Relaxed structures from a DFT study of a free-standing (111) film of 5 cation layers cut from polar orthorhombic (Pca21) Hf0.5Zr0.5O2; polar axis c, Hf and Zr in alternate planes, with 1 × (O²⁻ added on the positive face and O²⁻ taken off on the negative face) per 45 Å² cell

They can include metastable forms, forms that only their symmetry keeps from distorting, and reference structures, such as a clean host or a free molecule. Many lattices were held, and may come from another functional. Learned potentials proposed many of the starting structures, and made any amorphous part.

A film (10 Hf, 40 O and 10 Zr atoms), relaxed in r2SCAN+rVV10:
60
Lattice="7.1419 0 0 3.5415 6.3552 0 0 0 27.6" pbc="T T F"
O 7.984 3.194 6.99
O 8.998 5.968 7.241
O 1.195 0.19 7.255
O 3.801 2.874 7.403
Zr 1.992 1.928 7.966
Zr 3.577 5.133 7.984
Hf 5.185 1.573 8.273
Hf 7.584 4.69 8.289
O 3.521 0.381 8.685
O 6.248 3.216 8.875
O 9.246 3.891 9.123
O 6.232 0.34 9.486
O 4.641 5.2 9.701
O 1.658 1.505 10.071
O 4.314 2.289 10.156
O 7.382 4.819 10.46
Zr 3.476 0.533 10.871
Zr 5.481 3.785 10.896
Hf 8.859 3.406 11.14
Hf 0.155 0.243 11.158
O 7.042 2.33 11.634
O 3.104 4.719 11.778
O 5.576 5.761 11.957
O 5.108 0.485 12.133
O 2.687 2.029 12.38
O 5.189 3.358 13.056
O 8.013 4.135 13.067
O 0.234 0.362 13.439
Zr 7.05 2.443 13.765
Zr 8.995 5.724 13.791
Hf 5.291 5.33 13.958
Hf 3.637 2.214 14.104
O 3.391 0.157 14.285
O 3.431 4.291 14.61
O 5.528 1.407 14.873
O 1.6 2.298 15.045
O 6.344 3.986 15.236
O 8.747 5.425 16.043
O 4.707 6.038 15.96
O 3.694 2.261 16.437
Zr 3.483 4.461 16.666
Hf 5.294 0.989 16.901
Zr 1.777 1.37 16.86
Hf 7.133 4.262 16.997
O 6.977 2.174 17.193
O 6.943 6.312 17.608
O 9.032 3.594 17.842
O 5.094 4.007 17.888
O 10.273 6.089 18.042
O 1.813 1.348 19.138
O 4.974 1.413 19.083
O 7.077 4.415 19.256
Zr 3.433 0.041 19.637
Hf 8.738 3.323 19.848
Zr 5.264 3.392 19.801
Hf 6.986 0.299 19.896
O 5.041 5.521 20.432
O 8.924 5.54 20.505
O 7.005 2.286 20.61
O 3.43 3.129 20.587

A film (10 Hf, 40 O and 10 Zr atoms), relaxed in r2SCAN+rVV10:
60
Lattice="7.1419 0 0 3.5415 6.3552 0 0 0 27.9" pbc="T T F"
O 8.183 3.372 6.993
O 0.945 0.172 7.376
O 8.816 5.906 7.445
O 3.747 2.694 7.645
Zr 1.723 1.891 8.09
Zr 3.442 4.963 8.077
Hf 5.133 1.385 8.426
Hf 7.374 4.564 8.452
O 6.714 2.606 8.819
O 3.42 0.254 8.951
O 9.138 3.813 9.296
O 5.08 4.678 9.326
O 6.336 0.029 9.64
O 1.595 1.407 10.337
O 4.478 2.076 10.349
O 7.279 4.654 10.703
Zr 3.419 0.423 11.025
Zr 5.359 3.721 11.091
Hf 8.83 3.33 11.273
Hf 7.174 0.249 11.377
O 3.335 4.514 11.606
O 6.964 2.292 11.92
O 5.447 5.761 12.121
O 5.144 0.254 12.266
O 2.765 1.997 12.534
O 5.148 3.393 13.321
O 8.184 4.04 13.282
O 7.252 0.303 13.74
Zr 7.011 2.454 14.002
Zr 8.872 5.73 14.083
Hf 5.217 5.326 14.163
Hf 3.509 2.257 14.31
O 3.348 0.155 14.439
O 3.397 4.305 14.926
O 5.385 1.494 15.111
O 1.579 2.196 15.246
O 6.435 4.042 15.393
O 8.694 5.45 16.271
O 4.816 5.95 16.258
O 3.533 2.381 16.887
Zr 3.395 4.538 16.989
Hf 5.215 1.076 17.121
Zr 1.671 1.33 17.16
Hf 7.015 4.388 17.217
O 6.97 2.287 17.339
O 3.524 0.041 17.959
O 5.158 4.163 18.184
O 10.14 6.237 18.154
O 8.793 3.879 18.426
O 1.581 0.979 19.29
O 5.123 1.662 19.256
Zr 3.47 0.603 19.989
Hf 6.844 0.593 20.018
Zr 5.147 3.616 20.132
O 6.664 4.931 20.336
Hf 8.717 3.937 20.405
O 3.785 5.023 20.567
O 3.164 2.549 20.793
O 7.126 2.534 20.803
O 8.719 6.012 20.907

A film (10 Hf, 40 O and 10 Zr atoms), relaxed in r2SCAN+rVV10:
60
Lattice="7.1419 0 0 3.5415 6.3552 0 0 0 27.3" pbc="T T F"
O 7.306 1.5 7.029
O 3.776 2.525 6.998
O 5.489 5.501 7.026
O 9.16 5.629 7.17
Zr 3.789 4.544 7.647
Hf 5.46 1.396 7.831
Zr 1.992 1.511 7.765
Hf 7.312 4.798 8
O 3.635 0.414 8.417
O 5.876 3.326 8.512
O 8.897 3.466 8.491
O 4.131 5.148 9.471
O 5.683 0.755 9.698
O 1.629 1.239 9.771
O 7.352 4.838 10.036
O 3.754 2.661 10.215
Zr 3.557 0.602 10.641
Hf 8.903 3.381 10.723
Zr 5.433 3.768 10.667
Hf 7.242 0.295 10.93
O 7.032 2.437 11.243
O 9.767 4.976 11.599
O 5.528 5.7 11.587
O 4.689 0.827 12.245
O 2.273 2.141 12.272
O 5.1 3.359 12.714
O 7.608 4.361 12.906
O 7.329 0.388 13.053
Zr 7.054 2.485 13.495
Zr 8.91 5.72 13.571
Hf 5.272 5.315 13.692
Hf 3.609 2.176 13.783
O 3.191 0.229 14.24
O 3.363 4.276 14.253
O 5.555 1.363 14.611
O 1.438 2.432 14.866
O 6.121 3.93 15.017
O 4.522 6.054 15.631
O 8.671 5.358 15.731
O 3.653 2.234 16.091
Zr 3.427 4.403 16.347
Hf 5.242 0.936 16.61
Zr 1.735 1.322 16.554
Hf 7.081 4.176 16.711
O 6.91 2.114 16.978
O 6.874 6.251 17.289
O 8.999 3.528 17.548
O 5.017 3.977 17.601
O 10.173 6.007 17.751
O 1.751 1.282 18.821
O 4.886 1.361 18.778
O 7.02 4.351 18.936
Zr 6.907 6.332 19.327
Zr 5.196 3.334 19.499
Hf 8.677 3.258 19.544
Hf 6.917 0.235 19.591
O 4.979 5.464 20.13
O 8.85 5.487 20.208
O 6.94 2.224 20.302
O 3.363 3.074 20.293
